Computed values

We ran DFT-r2SCAN on the (001) facet of Cu8Sn [I4/mmm] (slab thickness = 7.4 Å) (remark: doubtful: the k-mesh, or the interpolation on it, may be too coarse) and found that its N(E) within ~0.2 eV of EF is 0.218 states/eV per atom.
We ran HISS on the (100) facet of Al3B2As5 [I-4m2] (slab thickness = 3.7 Å) and found that its computed E_gap is 2.39 eV.
We ran DFT-r2SCAN on a neutral Sn-on-Pt antisite in PtPdSn4 [P4/mmm] (24-atom cell) and found that its N(E) within ~0.4 eV of EF is 0.386 states/eV per atom.
We ran DFT-PBEsol on YNi4Ga2Al [R-3m] (remark: without LO-TO splitting) and found that its highest Γ-point phonon frequency is 404 cm⁻¹.
We ran DFT-HSE06 on Cl_{S} in Y2SiS [I4_1/amd] (doped with 6.25% chlorine) and found that its N(E) within ~0.4 eV of EF is 0.126 states/eV per atom.
We ran DFT (LDA) on a thin film exposing the (10-10) face of Ti6CuTe2 (around 12 Å in thickness, indices relative to the ordered structure's axes, outermost Ti exchanged for V) and found that its N(E) within ~0.2 eV of EF is 0.930 states/eV per atom, its spin polarization ratio near the Fermi energy is 2.39 % and its maximum site-projected spin moment is 1.909 Bohr magnetons.
We ran DFT-HSE06 on the (100) facet of LaSc2Ga4 [Immm] (slab thickness = 8.1 Å) and found that its vacuum work function is 3.65 eV.
We ran r2SCAN+D3(BJ) on PdV2Te6 [C2/m] and found that its formation energy from the elements is -0.40 eV per atom.